Computed values

tetragonal perovskite NbSrO3 [I4/mcm, #140], point defect V_Sr^{0}, supercell size: 40 atoms, reference: pure elements
functional: HSE06
remark: doubtful: it includes the strain energy of another functional's geometry
formation energy: 1.54 eV

orthorhombic CrB (chromium monoboride) [Cmcm, #63], (100) surface, 8.7 Å thick film
functional: OFR2
remark: doubtful: it includes the strain energy of another functional's geometry
surface energy σ: 4.29 J m⁻²

rhombohedral ordered Ta0.5Nb0.5C [R3m, #160], (11-20) surface, 6.2 Å thick film
functional: r2SCAN
electronic DOS in a window of about ±0.2 eV centered on the Fermi energy: 0.368 states/eV per atom

orthorhombic Al2Sr3Si2 [Immm, #71], (010) surface, 9.5 Å thick film
functional: r2SCAN
⟨d_NN⟩: 2.807 angstrom
slab thickness d between the centres of the outermost atoms: 7.681 angstrom
shortest interatomic distance: 2.473 angstrom

tetragonal SnPt2MgSr [I-4m2, #119], (100) surface, 8.7 Å thick film
functional: r2SCAN+D3(BJ)+SOC
electronic DOS in a window of about ±0.2 eV centered on the Fermi energy: 0.493 states/eV per atom

tetragonal AgMgBa [I4/mmm, #139], point defect Mg_i^{0}, 30-atom supercell
functional: r2SCAN
electronic DOS in a window of about ±0.4 eV centered on the Fermi energy: 0.722 states/eV per atom

hexagonal SnTi4C2Se [P-6m2, #187], (11-20) surface, 4.8 Å thick film
functional: HSE06
vacuum work function: 3.71 eV

orthorhombic AgYSrSSe2 [Cmcm, #63], (110) surface, 7.8 Å thick film
functional: HSE06
⟨d_NN⟩: 2.628 angstrom
slab thickness d between the centres of the outermost atoms: 7.740 angstrom
shortest interatomic distance: 2.513 angstrom

Rh3Ni2CuAl6 [C2/m], (001) surface, 6.2 Å film
functional: r2SCAN
remark: doubtful
electronic DOS in a window of about ±0.2 eV centered on the Fermi energy: 0.433 states/eV per atom

Ti2C (dititanium carbide), (100)-oriented film, ca. 10 Å thick, outermost titanium exchanged for zirconium
functional: HSE06
magnetization M: 0.13 μB/atom

tetragonal AgIr2Mg3 [P4/mmm, #123], (110) surface, 4.5 Å thick film
functional: optB88-vdW
vacuum work function: 3.68 eV

tetragonal SnCuAg2 [P4/mmm, #123], point defect Cu_Sn^{0}, 32-atom supercell
functional: r2SCAN
electronic DOS in a window of about ±0.4 eV centered on the Fermi energy: 0.274 states/eV per atom

hexagonal ThSi2 (thorium disilicide) [P6/mmm, #191], (11-20) surface, 12.3 Å thick film
functional: r2SCAN+SOC
electronic DOS in a window of about ±0.2 eV centered on the Fermi energy: 0.557 states/eV per atom

trigonal SnYCsCl6 [P312, #149]
functional: LDA
remark: doubtful: it includes the strain energy of another functional's geometry
formation enthalpy: -1.98 eV per atom

Zr5TaSi4 [P4/m], neutral H interstitial, 30-atom cell
functional: r2SCAN
electronic DOS in a window of about ±0.4 eV centered on the Fermi energy: 0.517 states/eV per atom

tetragonal Mn2NiCo [P4/mmm, #123]
functional: r2SCAN
electronic DOS in a window of about ±0.4 eV centered on the Fermi energy: 0.497 states/eV per atom
electron spin polarization in an energy window around E_F: 49.69 %
maximum atom-resolved spin moment: 3.490 μB